Pb2ZrTiO6 in R3m, point defect Rh_Pb, 3a site, CN = 9 (O), d_avg = 2.77 Å
functional: DFT-HSE06
remark: less sure for a partly filled d or f shell; the host's gap is unsure
transition level above valence band (+1/0): 1.30 eV
transition level below conduction band (+1/0): 2.62 eV
transition level above valence band (0/-1): 1.87 eV
transition level below conduction band (0/-1): 2.05 eV

β-Ga2O3, nearest-neighbor Al_Ga–Mg_Ga pair, lowest-energy structure taken separately for each charge
functional: DFT-HSE06
remark: not checked against measurements
transition level above valence band (+1/0): 0.52 eV
pressure coefficient of the transition level's height above the valence band (+1/0): -8 meV/GPa
pressure coefficient of the transition level's depth below the conduction band (+1/0): 54 meV/GPa

HfSiO4 in I41/amd, Pt on Hf's site
functional: G₀W₀@r2SCAN + r2SCAN relaxation energies
remark: spin-orbit coupling matters here, and is left out; less sure for a partly filled d or f shell; an unsure finite-size correction; the host's gap may be too narrow; not converged with the cell's size; not checked against measurements
transition level above valence band (-2/-4): 5.84 eV

rhombohedral Bi2Se3 in R-3m, point defect Ge_Bi
functional: r2SCAN+rVV10 with HSE06 band edges
remark: spin-orbit coupling matters here, and is left out; this method missed its lab check
transition level above valence band (+1/-1): 0.24 eV
transition level below conduction band (+1/-1): 0.57 eV

zinc-blende GaAs in F-43m, point defect Fe_Ga, total magnetic moment 5 μB for q = 0 and 4 μB for q = -1
functional: DD-r2SCAN
transition level above valence band (0/-1): 0.56 eV
transition level below conduction band (0/-1): 0.79 eV
measured: GaAs (F-43m): defect level above the valence band 0.37 eV (for Fe, acceptor, one of two levels), defect level below the conduction band 0.85 eV (for Fe, 218 K, acceptor, substitutional, DLOS)

wurtzite AlN in P63mc, Hf on Al's site next to a vacancy of N, net spin 2 μB at charge 0 and 1 μB at charge -1
functional: DFT-r2SCAN
remark: this method missed its lab check
transition level above valence band (0/-1): 3.75 eV
transition level below conduction band (0/-1): 1.16 eV

α-quartz SiO2 in P3221, B on Si's site next to Ge on Si's site, net spin 1 μB at charge 0 and 0 μB at charge -1
functional: DFT-r2SCAN
remark: this method missed its lab check
transition level above valence band (0/-1): 1.05 eV
transition level below conduction band (0/-1): 5.56 eV

Cl adatom on free-standing monolayer SnO
functional: rev-vdW-DF2
remark: one charge is never the lowest in HSE06 (negative U); such values missed their lab check
transition level above valence band (+1/0): 1.20 eV
transition level below conduction band (+1/0): 1.85 eV
transition level relative to the vacuum level (+1/0): -4.38 eV
transition level above valence band (0/-1): 0.82 eV
transition level below conduction band (0/-1): 2.22 eV
transition level relative to the vacuum level (0/-1): -4.76 eV

tetragonal PbTiO3, point defect Rh_Ti
functional: DD-RSH-CAM
remark: less sure for a partly filled d or f shell; a charge may not be stable
transition level above valence band (+3/+1): 0.15 eV
transition level below conduction band (+3/+1): 3.71 eV

MgZn7Se8 in F-43m, point defect In_Mg, ordered alloy
functional: HSE06 + a hydrogenic model with r2SCAN's band mass
remark: the host's gap may be too narrow; this method missed its lab check
transition level above valence band (+1/0): 2.47 eV
transition level below conduction band (+1/0): 0.02 eV

zinc-blende CdTe, point defect Na_Cd
functional: r2SCAN+rVV10 with HSE06 band edges + a polaron self-interaction correction
remark: spin-orbit coupling matters here, and is left out; may be too deep; this method missed its lab check
transition level above valence band (0/-1): 0.16 eV
transition level below conduction band (0/-1): 1.41 eV
measured: CdTe (F-43m): defect level above the valence band 58.7 meV (for Na, acceptor, substitutional on Cd site, photoluminescence), defect level above the valence band 0.058 eV (for Na, acceptor)

zinc-blende SiC, point defect Co_Si, total magnetic moment 4 μB for q = -1 and 3 μB for q = -2
functional: DFT-HSE06
remark: the spin is unsure
transition level above valence band (-1/-2): 1.94 eV
transition level below conduction band (-1/-2): 0.28 eV

B1 PbS, point defect B_S
functional: r2SCAN+rVV10 with HSE06 band edges
remark: spin-orbit coupling matters here, and is left out; this method missed its lab check
transition level above valence band (+3/-3): 0.46 eV
transition level below conduction band (+3/-3): 0.34 eV

Mg3CdTe4 in P-43m, point defect O_Te, ordered alloy
functional: r2SCAN+rVV10 with HSE06 band edges
remark: spin-orbit coupling matters here, and is left out; may be too deep; a charge may not be stable; the host's gap may be too narrow
transition level above valence band (0/-1): 2.50 eV
transition level below conduction band (0/-1): 0.25 eV

θ-Al2O3, point defect N_O, O site with 3 Al ligands, mean bond length 1.83 Å, net spin moment 0 μB when the charge is +3 and 1 μB when it is +2
functional: HISS
remark: it has rearranged away from the named sites; the same atoms are lower as another defect; this method missed its lab check
transition level above valence band (+3/+2): 0.99 eV
transition level below conduction band (+3/+2): 6.85 eV

HfO2 in Pca2_1, nearest-neighbor La_Hf–V_O pair, lowest-energy structure taken separately for each charge
functional: DFT-r2SCAN
remark: not checked against measurements
transition level above valence band (0/-1): 3.86 eV
pressure coefficient of the transition level's height above the valence band (0/-1): 7 meV/GPa
pressure coefficient of the transition level's depth below the conduction band (0/-1): 4 meV/GPa

Si2CN4 in Aea2, Ba on Si's site
functional: G₀W₀@r2SCAN + r2SCAN relaxation energies
remark: the host's gap may be too narrow; not converged with the cell's size; not checked against measurements
transition level above valence band (-1/-2): 2.42 eV

diamond cubic Si, nearest-neighbor S_Si–S_Si pair, total magnetic moment 1 μB for q = +1 and 0 μB for q = 0
functional: DD-r2SCAN
remark: depends on the cell's size
transition level above valence band (+1/0): 0.98 eV
transition level below conduction band (+1/0): 0.17 eV

Ga7AlAs8 in F-43m, point defect Bi_Ga, ordered compound, not a random alloy, Wyckoff site 4a, 4 × As at d_avg = 2.46 Å
functional: G₀W₀@r2SCAN + r2SCAN relaxation energies
remark: spin-orbit coupling matters here, and is left out; a charge may not be stable; not converged with the cell's size; not checked against measurements
transition level above valence band (+2/+1): 0.40 eV

α-MoTe2, point defect Sc_Mo
functional: DFT-HSE06
remark: less sure for a partly filled d or f shell; a charge may not be stable; not checked against measurements
transition level above valence band (-2/-3): 1.21 eV
transition level below conduction band (-2/-3): 0.00 eV

monoclinic ZrO2 in P21/c, N on O's site next to Ti on Zr's site, in its lowest form at each charge
functional: DD-r2SCAN
remark: its two charges lie on unlike sites or axes; not checked against measurements
transition level above valence band (+2/-1): 2.37 eV
pressure coefficient of the transition level's height above the valence band (+2/-1): 2 meV/GPa
pressure coefficient of the transition level's depth below the conduction band (+2/-1): 0 meV/GPa

c-BAs, point defect Rh_B
functional: r2SCAN with HSE06 band edges
remark: less sure for a partly filled d or f shell; may be too deep
transition level above valence band (0/-1): 1.52 eV
transition level below conduction band (0/-1): 0.30 eV

HfZrO4 in Pc, nearest-neighbor Sc_Hf–V_O pair, O site, CN = 2 Hf + 1 Zr, ⟨d⟩ = 2.11 Å, M = 1 μB (q = -2) and 0 μB (q = -3), metastable geometry for q = -2
functional: DD-r2SCAN
remark: the pair isn't bound at some charges
transition level above valence band (-2/-3): 5.60 eV
transition level below conduction band (-2/-3): 0.73 eV

diamond (C), nearest-neighbor N_C–V_C pair, total magnetic moment 1 μB for q = 0 and 2 μB for q = -1
functional: DFT-HSE06
remark: may be a broken-symmetry spin state
transition level above valence band (0/-1): 2.61 eV
transition level below conduction band (0/-1): 2.69 eV

β-Si3N4, nearest-neighbor Si_N–Ti_Si pair, lowest-energy structure taken separately for each charge
functional: DD-r2SCAN
remark: not checked against measurements
transition level above valence band (+1/0): 2.99 eV
pressure coefficient of the transition level's height above the valence band (+1/0): -78 meV/GPa
pressure coefficient of the transition level's depth below the conduction band (+1/0): 92 meV/GPa

ScAl7N8 in Cm, Li on Sc's site, an ordered alloy
functional: DD-RSH-CAM
remark: the carriers may be the host's own; a charge may not be stable
transition level above valence band (+4/+3): 0.41 eV
transition level below conduction band (+4/+3): 5.59 eV
transition level above valence band (+3/+1): 0.92 eV
transition level below conduction band (+3/+1): 5.09 eV
transition level above valence band (+1/0): 1.36 eV
transition level below conduction band (+1/0): 4.65 eV

Nb_W+O_Se complex, two substituents on neighbouring sites, in isolated free-standing monolayer 2H-WSe2
functional: r2SCAN+rVV10 with spin–orbit coupling
remark: a carrier spreads over the cell; such values missed their lab check
transition level above valence band (0/-1): 0.34 eV
transition level below conduction band (0/-1): 1.07 eV
transition level relative to the vacuum level (0/-1): -4.74 eV

an extra Ni atom in amorphous TiO2, mean over cells' lowest sites
functional: DFT-r2SCAN
remark: not checked against measurements; a learned potential made the glass
transition level above valence band (+3/+2): 0.78 eV

γ-InSe, point defect Pd_i
functional: DD-RSH-CAM
remark: a lower state may be missing; less sure for a partly filled d or f shell; this method missed its lab check
transition level above valence band (+1/0): 0.21 eV
transition level below conduction band (+1/0): 1.23 eV

ferroelectric LiNbO3, point defect Sc_Nb
functional: DD-RSH-CAM
remark: less sure for a partly filled d or f shell
transition level above valence band (+2/+1): 2.00 eV
transition level below conduction band (+2/+1): 4.19 eV

zinc-blende GaP in F-43m, point defect B_i
functional: r2SCAN with HSE06 band edges
remark: a charge may not be stable; a lower state may be missing
transition level above valence band (+3/+1): 0.01 eV
transition level below conduction band (+3/+1): 2.25 eV

tetragonal rutile SnO2, point defect Ca_Sn, total magnetic moment 1 μB for q = -1 and 0 μB for q = -2
functional: DD-r2SCAN
transition level above valence band (-1/-2): 1.82 eV
transition level below conduction band (-1/-2): 2.17 eV